* gaseous WOCl4(OH2)⁺, doublet, cation of: aquatetrachlorooxotungsten: ωB97X-D3(BJ) Hirshfeld spin population on the lone O on the central W 0.00, lowest Hirshfeld spin population on one Cl atom 0.00, highest Hirshfeld spin population on one Cl atom 0.52, Hirshfeld spin population on the aqua ligand 0.0